At the DFT-r2SCAN level, Pb substituting for Ga (site 2 of 2) in CaGa4O7 (C2/c) (1 in 8) shows a total magnetic moment per cell of 1 Bohr magnetons and a maximum atom-resolved spin moment of 0.212 Bohr magnetons.
At the MS-B86bl level, orthorhombic CrMg₅Si₆O₁₈ (Ima2) (far pair) shows a total magnetic moment per cell of 8 Bohr magnetons and a maximum atom-resolved spin moment of 3.697 Bohr magnetons.
At the vdW-DF2 level, a substitutional chlorine impurity at the sulfur site (ClS) (next to 3 Mg and 1 Zn) in hexagonal Zn₂MgS₃ (P6₃mc) (16.7% Cl) (remark: doubtful: the k-mesh, or the interpolation on it, may be too coarse) shows a total magnetic moment per cell of 0.225 Bohr magnetons and a maximum atom-resolved spin moment of 0.134 Bohr magnetons.
According to DFT-r2SCAN, a substitutional hafnium impurity at the zinc site (HfZn) in B3 zinc(II) oxide (1 in 16) (remark: doubtful: the moment doesn't fit the electron count, so bands are partly filled on this k-mesh) has a total magnetic moment per cell of 0.577 Bohr magnetons and a maximum atom-resolved spin moment of 0.014 Bohr magnetons.
At the r2SCAN+D3(BJ)-ATM level, a substitutional zirconium impurity at the tantalum site (ZrTa) (site 2 of 2) in calciotantite (Ta₄CaO₁₁) (1 in 8) shows a total magnetic moment per cell of 1 Bohr magnetons and a maximum atom-resolved spin moment of 0.408 Bohr magnetons.
At the r2SCAN+rVV10 level, a substitutional chromium impurity at the cadmium site (CrCd) in orthorhombic CdCu₂SiS₄ (Pmn2₁) (1 in 4) shows a total magnetic moment per cell of 4 Bohr magnetons and a maximum atom-resolved spin moment of 3.513 Bohr magnetons.
At the DFT-r2SCAN level, a substitutional tellurium impurity at the arsenic site (TeAs) in trigonal ordered In₀.₅Ga₀.₅As₀.₂₅Sb₀.₇₅ (P3m1) (1 in 4) (remark: doubtful) shows a total magnetic moment per cell of 0.444 Bohr magnetons and a maximum atom-resolved spin moment of 0.078 Bohr magnetons.
At the r2SCAN+rVV10 level, Pb substituting for Al (site 5 of 8) in Al8As7Sb (Cm) (1 in 16) (remark: doubtful) shows a total magnetic moment per cell of 0.333 Bohr magnetons and a maximum atom-resolved spin moment of 0.038 Bohr magnetons.
At the DFT-PBEsol level, the neutral cadmium vacancy (VCd) in monoclinic Zn₂CdO₃ (Cc) (36-atom cell) (remark: doubtful: the moment doesn't fit the electron count, so bands are partly filled on this k-mesh) shows a total magnetic moment per cell of 1.661 Bohr magnetons and a maximum atom-resolved spin moment of 0.197 Bohr magnetons.
At the WC level, a substitutional fluorine impurity at the oxygen site (FO) (4-fold site) in monoclinic yttrium zirconate (C2/m) (1 in 21) shows a total magnetic moment per cell of 1 Bohr magnetons and a maximum atom-resolved spin moment of 0.261 Bohr magnetons.
At the DFT-r2SCAN level, a substitutional bismuth impurity at the tellurium site (BiTe) (next to 3 Cd and 1 Mg) in monoclinic ordered Mg₀.₂₅Cd₀.₇₅S₀.₇₅Te₀.₂₅ (Cm) (1 in 4) (remark: doubtful) shows a total magnetic moment per cell of 0.333 Bohr magnetons and a maximum atom-resolved spin moment of 0.103 Bohr magnetons.
According to DFT-PBEsol, Te substituting for I in Li3ClI2 (Imm2) (1 in 10) has a total magnetic moment per cell of 1 Bohr magnetons and a maximum atom-resolved spin moment of 0.422 Bohr magnetons.
According to DFT-PBEsol, a substitutional silver impurity at the strontium site (AgSr) in tetragonal strontium molybdate (1 in 4) has a total magnetic moment per cell of 1 Bohr magnetons and a maximum atom-resolved spin moment of 0.384 Bohr magnetons.
According to N12, a substitutional selenium impurity at the iodine site (SeI) in monoclinic ZnSr₂O₂I₂ (C2/m) (1 in 12) has a total magnetic moment per cell of 1.002 Bohr magnetons and a maximum atom-resolved spin moment of 0.390 Bohr magnetons.
According to MS-B86bl, a substitutional iridium impurity at the magnesium site (IrMg) in pseudobrookite-type magnesium dititanate (1 in 6) (remark: doubtful) has a total magnetic moment per cell of 0.999 Bohr magnetons.
According to TASK, a substitutional zinc impurity at the gold site (ZnAu) in tetragonal Au₂Cs₃I (P4/mmm) (25% Zn) (remark: doubtful) has a total magnetic moment per cell of 1.002 Bohr magnetons.
At the mBJ level, a substitutional iron impurity at the germanium site (FeGe) (4-fold site) in tetragonal germanium(IV) nitride (I4₁/amd) (1 in 12) shows a total magnetic moment per cell of 4 Bohr magnetons and a maximum atom-resolved spin moment of 3.531 Bohr magnetons.
At the DFT-r2SCAN level, a substitutional lutetium impurity at the niobium site (LuNb) in ferroelectric LN (R3c) (1 in 8) shows a total magnetic moment per cell of 2 Bohr magnetons and a maximum atom-resolved spin moment of 0.737 Bohr magnetons.
According to r2SCAN+D3(BJ), a substitutional vanadium impurity at the tungsten site (site 1 of 2) in rhombohedral tricalcium tungstate (R-3) (1 in 4) has a total magnetic moment per cell of 1 Bohr magnetons and a maximum atom-resolved spin moment of 0.151 Bohr magnetons.
According to r2SCAN+D3(BJ)-ATM, a neutral native vanadium interstitial in trigonal VSrNaF₆ (P312) (27-atom cell) has a total magnetic moment per cell of 11 Bohr magnetons and a maximum atom-resolved spin moment of 2.439 Bohr magnetons.
According to DFT-HSE06, the neutral beryllium vacancy (VBe) in rhombohedral Cd₃BeS₂Te₂ (R3m) (32-atom cell) (remark: doubtful) has a total magnetic moment per cell of 2 Bohr magnetons.
At the DFT-PBEsol level, the neutral oxygen vacancy (VO) (site 3 of 3) in tetragonal MnSr₂Ge₂O₇ (P-42₁m) (48-atom cell) shows a total magnetic moment per cell of 20 Bohr magnetons and a maximum atom-resolved spin moment of 4.071 Bohr magnetons.
According to MN15, the neutral magnesium vacancy (VMg) (site 4 of 4) in tetragonal ordered Mg₀.₈₇₅Zn₀.₁₂₅O (P4/mmm) (32-atom cell) (remark: doubtful) has a total magnetic moment per cell of 0.250 Bohr magnetons and a maximum atom-resolved spin moment of 0.065 Bohr magnetons.
At the r2SCAN+rVV10 level, Fe substituting for Ge in alpha-cristobalite GeO2 (P41212) (1 in 8) shows a total magnetic moment per cell of 4 Bohr magnetons and a maximum atom-resolved spin moment of 3.073 Bohr magnetons.
According to DFT-r2SCAN, a neutral Ra vacancy in RaThN2 (P63/mmc) (32-atom cell) (remark: doubtful: the moment doesn't fit the electron count, so bands are partly filled on this k-mesh) has a total magnetic moment per cell of 1.899 Bohr magnetons and a maximum atom-resolved spin moment of 0.158 Bohr magnetons.
According to DFT-r2SCAN, a neutral Cr-on-Pd antisite in a sheet of CrPd2O6 (27-atom cell) has a total magnetic moment per cell of 8 Bohr magnetons and a maximum atom-resolved spin moment of 1.969 Bohr magnetons.
According to DFT-PBEsol, a substitutional antimony impurity at the calcium site (SbCa) in cubic calcium metasilicate perovskite (Pm-3m) (1 in 8) has a total magnetic moment per cell of 0.926 Bohr magnetons and a maximum atom-resolved spin moment of 0.388 Bohr magnetons.
According to DFT-HSE06, a substitutional titanium impurity at the hafnium site (TiHf) (3-fold site) in hexagonal CrHf₄N₃ (P6₃/mmc) (4.17% Ti) has a total magnetic moment per cell of 9.188 Bohr magnetons and a maximum atom-resolved spin moment of 3.441 Bohr magnetons.
At the DFT-r2SCAN level, the neutral chlorine vacancy (Vac_{Cl}) in trigonal vanadium(III) chloride (P-31m) (24-atom cell) shows a total magnetic moment per cell of 13 Bohr magnetons and a maximum atom-resolved spin moment of 2.001 Bohr magnetons.
At the DFT-r2SCAN level, a substitutional gallium impurity at the magnesium site (GaMg) in orthorhombic ordered Mg₀.₂Zn₀.₈S₀.₈Se₀.₂ (Imm2) (1 in 5) shows a total magnetic moment per cell of 0.986 Bohr magnetons and a maximum atom-resolved spin moment of 0.264 Bohr magnetons.
According to DFT-PBEsol, a substitutional carbon impurity at the aluminum site (CAl) in rhombohedral LAO (R-3c) (1 in 8) has a total magnetic moment per cell of 1 Bohr magnetons and a maximum atom-resolved spin moment of 0.217 Bohr magnetons.
According to DFT-HSE06, Si substituting for Ge in Mn2FeGeN (I4/mcm) (1 in 8) (remark: doubtful) has a total magnetic moment per cell of 60.48 Bohr magnetons.